| crystal | symmetry | method | remark | result |
|---|---|---|---|---|
| AsHgI₃Zn₂ | Pm | PBEsol | without LO-TO splitting | highest optical phonon frequency at Γ 257 cm⁻¹ |
| B₂GaP₃ | Imm2 | PBEsol | - | polycrystalline longitudinal sound velocity 8.630 km/s; speed of sound (shear waves, polycrystal) 5.340 km/s; ΘD (elastic) 728.0 K |
| Bi₂K₂SnZn | P3m1 | PBEsol | - | density 5.028 g/cm3; mean nearest-neighbour (NN) spacing 3.073 Å; a-axis lattice constant 4.588 Å; unit-cell edge length c 12.32 Å; avg. NN distance at the Zn site (3 neighbors) 2.658 Å |
| CuNi | Pm3̄m | PBEsol | without LO-TO splitting | highest optical phonon frequency at Γ 274 cm⁻¹ |